ScInAlN₃ in P3m1 was studied in DFT-LDA, where its formation energy equals -1.42 eV atom⁻¹.
Sr₂ZrTiO₆ in I4/m was studied in GGA-PBE, where its formation energy equals -3.21 eV atom⁻¹.
NbAg in Pmma was studied in rSCAN (remark: doubtful: it includes the strain energy of another functional's geometry), where its formation energy equals 0.29 eV atom⁻¹.
Al2AsSb in Cm was studied in GGA-PBE (remark: doubtful: it includes the strain energy of another functional's geometry), where its formation energy equals -0.31 eV atom⁻¹.
Within GGA-PBEsol, Hg₂P₃ in C2/m is found to have a formation energy of 0.08 eV atom⁻¹.
Ba2BiNbO6 in Amm2 was studied in GGA-PBE, where its formation energy equals -2.41 eV atom⁻¹.
Within SCAN, AgCd₂FeO₄ in P2/m (remark: doubtful: it includes the strain energy of another functional's geometry) is found to have a formation energy of -1.02 eV atom⁻¹.
Within GGA-PBEsol, Zr₂WHfSi₄ in Pm (remark: doubtful: it includes the strain energy of another functional's geometry) is found to have a formation energy of -0.70 eV atom⁻¹.
CaZn₃O₄ in Cm was studied in SevenNet-l3i5 (machine-learned potential), where its formation energy equals -1.74 eV atom⁻¹.
Within PET-MAD-S 1.6 (machine-learned potential), CaMg3 in Fm-3m is found to have a formation energy of -0.05 eV atom⁻¹.
Sc₂BC₂ in I4/mmm was studied in GGA-PBE, where its formation energy equals -0.62 eV atom⁻¹.
CoPtAl₂ in Pmc2₁ was studied in GGA-PBE (remark: doubtful: it includes the strain energy of another functional's geometry), where its formation energy equals -0.59 eV atom⁻¹.